compound  symmetry  system  method  remark  change in relaxed ideal work of fracture per Sn atom (energy at the new surface minus that in the bulk, negative if embrittling) [eV]  relative change in relaxed cleavage energy compared with the pristine crystal [%]
copper  Fm3̄m, cubic  (110) cleavage through a layer of substitutional Sn on Cu sites, Γ_Sn = 2.77 nm⁻² (1 per 4 primitive 2D cells), cell charge q = 0, cleaved between atomic planes spaced by 1.26 Å  r2SCAN+rVV10 on r2SCAN geometries  the same calculation in r2SCAN missed its lab check  -1.65  -17.1